First-principles data

trigonal Al2AsSb (space group P3m1, #156), +1% uniaxial strain parallel to [0001] by PBE (remark: doubtful: the gap is so narrow that the bands may be inverted) => electron effective mass m* 0.08 m_e
cubic perovskite CdCsF3 (space group Pm-3m, #221) by PBEsol => electron effective mass m* 0.40 m_e
cubic FK (space group Fm-3m, #225), under 8 GPa by optB88-vdW => electron effective mass m* 0.50 m_e
rhombohedral Al4InN5 (space group R-3m, #166) by PBE => electron effective mass m* 0.48 m_e
AlB7As8 (space group P-6m2) by PBE+D3(BJ) => electron effective mass m* 0.38 m_e
tetragonal GaKSe2 (space group I-42d, #122) by PBE => electron effective mass m* 0.30 m_e
ScAlN2 (space group R3m) by PW91 => electron effective mass m* 1.92 m_e
tetragonal Al2LaLuO6 (space group P4/nbm, #125), fixed LaBiAl2O6 cell by PBEsol => electron effective mass m* 0.68 m_e
monoclinic Ge2N8SiZr3 (space group Pm, #6) by PBEsol => electron effective mass m* 0.57 m_e
trigonal AlGaN2 (space group P3m1, #156), ε_biax = +1.2% in the (0001) plane by PBE => electron effective mass m* 0.22 m_e
monoclinic Pb7S6Se (space group C2/m, #12), +1% uniaxial strain parallel to [001] by mBJ (remark: doubtful) => electron effective mass m* 0.22 m_e
orthorhombic GeHf2O8Sn (space group Cmmm, #65), ε_biax = -1.5% in the (010) plane by rev-vdW-DF2 => electron effective mass m* 0.37 m_e
triclinic GaGeO7ScSi (space group P1, #1) by r2SCAN => electron effective mass m* 0.47 m_e
monoclinic Ge4SSe7 (space group C2, #5), (010) biaxial strain, ε_∥ = +1.5%, ε_⊥ = 0 by PBE+D3(BJ) => electron effective mass m* 0.81 m_e
monoclinic CdPb4Se3Te2 (space group Cm, #8) by PBE (remark: doubtful) => electron effective mass m* 0.18 m_e
monoclinic Al2Ga2O8Si (space group C2/m, #12), +1.6% uniaxial strain parallel to [100] by LDA => electron effective mass m* 0.38 m_e
orthorhombic O2Si (space group Ima2, #46) by PBEsol => electron effective mass m* 0.61 m_e; vs expt.: O2Si (amorphous): electron mass = 0.5 m_e (film, tunnelling effective mass, thermally grown thin oxide, Fowler-Nordheim tunnelling)
trigonal As2ClITe2 (space group P3m1, #156) by optB88-vdW => electron effective mass m* 0.25 m_e
orthorhombic F4K2OTe (space group Cmcm, #63) by PBEsol => electron effective mass m* 1.46 m_e
hexagonal MoSe4W (space group P-6m2, #187), ε_biax = +1% in the (0001) plane by GLLB-SC => electron effective mass m* 0.54 m_e
hexagonal ClGa2N (space group P-6m2, #187) by r²SCAN+rVV10 => electron effective mass m* 0.63 m_e
trigonal AlCu2O4Sc (space group P312, #149) by PBEsol (remark: doubtful) => electron effective mass m* 0.67 m_e
monoclinic AlGaIn2N4 (space group Pm, #6) by rSCAN => electron effective mass m* 0.14 m_e
monoclinic N2OTiZr (space group Cm, #8) by PBE => electron effective mass m* 1.18 m_e